Calculated properties

Crystal	Symmetry	Functional	G_VRH [GPa]	Polycrystalline Young's modulus (Hill) [GPa]	C11 [GPa]	C12 [GPa]	C13 [GPa]	C33 [GPa]
Mg3HgAg2	P4/mmm	SevenNet-0 (machine-learned potential)	11.24	31.51	60.25	53.35	49.19	59.88